First-principles data

formula; space group; method; result
LiPdGa2; Fm-3m; r2SCAN; "average Bader volume per Li atom 3.2 Å^3; average Bader volume per Pd atom 20.6 Å^3; average Bader volume per Ga atom 16.6 Å^3"
Na3LiNp2Se6; C2/m; r2SCAN+rVV10; "Np–Se nearest-neighbor distance 2.82 Å; Li–Se nearest-neighbor distance 2.89 Å; Na–Se nearest-neighbor distance 2.96 Å"
HfMn2Ge2; I4/mmm; r2SCAN; DOS at the Fermi level 0.46 per eV per atom
EuMoF6; R-3; r2SCAN+U; volume per atom 17.0 Å3/atom
Pt8Ga; I4/mmm; r2SCAN; bulk modulus K 260 GPa
Tl5CrBr8; Cmmm; r2SCAN+U+rVV10; electron effective mass m* 35.00 m_e
NiRhCu4; P4/mmm; r2SCAN; "volume-normalized absorption cross section of a small nanosphere in water (400–700 nm) 17 μm²/μm³; volume-normalized absorption cross section of a small nanosphere in water (700–1350 nm) 3.8 μm²/μm³"
Ba2SiS4 (barium thiosilicate); Ama2; r2SCAN+rVV10; volume per atom 28.0 Å3/atom
AuInSn; P-1; r2SCAN; "ħω_p 5.88 eV; root-mean-square Fermi velocity 10.5 ×10⁵ m/s; interconnect figure of merit ρλ 15.8 ×10⁻¹⁶ Ω m²; ħω_p,min 4.90 eV; maximum plasma energy ħω_p 6.52 eV; electrical resistivity times electron mean free path (ρ·λ) for transport along the best axis 13.0 ×10⁻¹⁶ Ω m²"
Hf5CuSb3; P6_3/mcm; r2SCAN; "ħω_p 3.13 eV; root-mean-square Fermi velocity 4.26 ×10⁵ m/s; interconnect figure of merit ρλ 22.5 ×10⁻¹⁶ Ω m²; ħω_p,min 2.44 eV; maximum plasma energy ħω_p 4.18 eV; electrical resistivity times electron mean free path (ρ·λ) for transport along the best axis 12.9 ×10⁻¹⁶ Ω m²"
LaMgGeH; P4/nmm; r2SCAN; "number of 5d electrons per lanthanum atom in filled states 2.0; normalized first moment of the occupied La 5d projected density of states about EF -3.31 eV; number of 4f electrons per lanthanum atom in filled states 0.2; normalized first moment of the occupied La 4f projected density of states about EF -2.20 eV; number of 4s electrons per germanium atom in filled states 1.5; normalized first moment of the occupied Ge 4s projected density of states about EF -8.71 eV"
Y2CuGa; Fm-3m; r2SCAN; "imaginary part of the interband dielectric function at 3 eV 13; imaginary part of the interband dielectric function at 5 eV 7.3"
CaAgP; P4/nmm; HSE06; calculated band gap 0.86 eV
La2Au6Ga3; R-3c; r2SCAN; "Vzz(La) 7.21 ×10²¹ V/m²; asymmetry parameter η of the La EFG tensor 0.00; absolute value of eQV_zz/h at the lanthanum nucleus 35.9 MHz; highest pure quadrupole resonance frequency of lanthanum 7.69 MHz; Vzz(Ga) -3.40 ×10²¹ V/m²; asymmetry parameter η of the Ga EFG tensor 0.35"
MnInSn2Se5; Cmc2_1; r2SCAN+rVV10; "ρ × λ (worst axis) 837 ×10⁻¹⁶ Ω m²; spin polarization of the current 97 %"
Ho6WO12; R-3; r2SCAN; E_f -3.69 eV/atom
KCaSbCl6; P312; r2SCAN+rVV10; "conduction-band density-of-states effective mass 2.1 m_e; electron effective density of states (Nc) at 300 K 7.8e+19 per cm³; gap to the next-higher conduction band 0.18 eV; hole effective mass mp* 5.9 m_e; hole DOS mass mdh 10 m_e; NV (300 K) 7.9e+20 per cm³"
Na2BaHgF8; P2/m; r2SCAN shifted to the HSE06 gap; "refractive index extrapolated to infinite wavelength 1.95; clamped-ion dielectric permittivity ε(∞) 3.82; optical constant n at 589 nm 2.00; static electronic birefringence 0.271; 589 nm birefringence 0.576; lowest photon energy with direct absorption coefficient α_dir ≥ 1 μm⁻¹ 1.20 eV"
HfZrO4 (HZO); P-1; r2SCAN; "average Bader volume per Hf atom 9.8 Å^3; average Bader volume per Zr atom 9.9 Å^3; average Bader volume per O atom 12.6 Å^3"
hexagonal K3Bi; P63/mmc; r2SCAN+rVV10; "Vzz(Bi) 6.68 ×10²¹ V/m²; asymmetry parameter η of the Bi EFG tensor 0.00; absolute value of eQV_zz/h at the bismuth nucleus 68.2 MHz; highest pure quadrupole resonance frequency of bismuth 11.4 MHz"
Ta3Cr; P4/mmm; r2SCAN; "C11 281 GPa; C12 161 GPa; C13 163 GPa; C33 273 GPa; C44 60.8 GPa; C66 60.0 GPa"
BaGaBi3; Pmn2_1; r2SCAN+rVV10; "Vzz(Ba) 4.79 ×10²¹ V/m²; asymmetry parameter η of the Ba EFG tensor 0.05; absolute value of eQV_zz/h at the barium nucleus 27.3 MHz; highest pure quadrupole resonance frequency of barium 13.7 MHz; Vzz(Ga) -2.72 ×10²¹ V/m²; asymmetry parameter η of the Ga EFG tensor 0.68"
LaScCo4B4; P4/mmm; r2SCAN; "C11 332 GPa; C12 113 GPa; C13 106 GPa; C33 227 GPa; C44 86.4 GPa; C66 159 GPa"
Sr2Ga2Al; C2/m; r2SCAN; E_f -0.44 eV/atom